low-density amorphous structure of InGaZnO4 at 4.75 grams per cubic centimetre, Ga atom (bonded to 4 O; 3.60 Å from the defect) at interstitial H (charge +1; as a hydroxyl; nearest metals Ga at 2.6 Å, In at 2.8 Å, Ga at 2.9 Å, Zn at 3.0 Å and Zn at 3.4 Å) by LAK on r2SCAN geometries (remark: such values missed their lab check; a learned potential made the glass; the sign means little, as η is near 1) → C_Q (e²qQ/h) of ⁷¹Ga 14.4 MHz
Ga2O3 with an amorphous structure, Ga atom (bonded to 4 O; 3.38 Å from the defect) at an O vacancy holding one H (charge +1; as H on metal; the missing O was bonded to 3 Ga; nearest metals Ga at 1.7 Å, Ga at 1.9 Å, Ga at 2.5 Å, Ga at 3.1 Å and Ga at 3.5 Å) by LAK on r2SCAN geometries (remark: such values missed their lab check; a learned potential made the glass; the sign means little, as η is near 1) → C_Q (e²qQ/h) of ⁷¹Ga -11.7 MHz